SCAN+rVV10 run on HgI2Br (space group P1) (remark: doubtful) finished: hole effective mass (harmonic mean over directions) = 1.814 m_0
PET-OMat-S (machine-learned potential) run on Ru3Ir (space group P63/mmc) finished: atomic volume = 14 Å³ per atom
DFT-LDA run on Ti2FeB6 (space group R-3m) finished: total magnetic moment per atom = 0.0 μ_B/atom
DFT (r2SCAN) run on BSi2As (space group I-42d), (100) biaxial strain, ε = +1% finished: E_strain = 2.345 meV atom⁻¹, mean in-plane stress σ∥ (positive = tensile) = 2.284 GPa
DFT (r2SCAN) run on zinc-blende ZnSe (space group F-43m), -3% uniaxial strain along [111] finished: mean κ_lat (T = 300 K) = 20.83 W/m·K, basal-plane (⊥ c) lattice thermal conductivity at T = 300 K = 19.97 W/m·K, κph ∥ c at 300 K = 22.54 W/m·K, directionally averaged lattice thermal conductivity at 300 K without isotope scattering = 22.04 W/m·K; vs observed: unstrained ZnSe (F-43m): thermal conductivity = 0.19 W/(cm K) (300 K, lattice part), thermal conductivity = 18 W/(m K) (polycrystal, CVD); unstrained ZnSe (sphalerite, F-43m): thermal conductivity = 19 W/(m K)
rVV10 run on NbTiMoS6 (space group P3m1) finished: near-Fermi-level density of states (DOS, window half-width ≈ 0.2 eV) = 0.508 states/eV per atom, Voigt–Reuss–Hill shear modulus = 26.87 GPa, aggregate Young's modulus Y (VRH) = 68.72 GPa, elastic tensor component C11 = 171.8 GPa, elastic tensor component C12 = 58.49 GPa, elastic tensor component C13 = 13.08 GPa
DFT (PBEsol) run on V2Pd (space group P4/nmm) finished: lowest zone-centre optic mode frequency (negative when imaginary) = 89.27 1/cm, 300 K lattice-scattering resistivity in the basal plane = 17.63 μΩ·cm, phonon resistivity ρph parallel to c at T = 300 K = 52.43 μΩ·cm, electron-phonon mass enhancement parameter λ = 0.489, electron mean free path λ (300 K) = 5.130 nm
hybrid DFT (HSE06) run on NaAcSbH (space group P-6m2) finished: atomic volume = 24 Å³ per atom